DFT results

We ran r2SCAN+rVV10 on the reaction O-SiHCl2* + H2O → O-SiCl2(OH)* + H2 (co-reactant's ligand exchange; following O-H* + SiHCl3 → O-SiHCl2* + HCl; the grafted Si is bonded to one O of the surface) on α-cristobalite SiO₂(101) with a single-silanol surface concentration of 4.9 × 10¹⁴ cm⁻² (1.63 nm² surface cell) and found that its saddle-point distance R(Si···O) of the bond formed in the reaction is 1.69 Å, its saddle-point distance R(H···O) of the bond formed in the reaction is 1.06 Å, its H···H distance at the TS (bond formation) is 1.14 Å, its interatomic O-H distance at the TS for the shorter of two bonds that break is 1.11 Å, its transition-state O-H bond length, longer of the two bonds broken is 1.44 Å and its TS bond length of the scissile Si-H bond is 1.61 Å.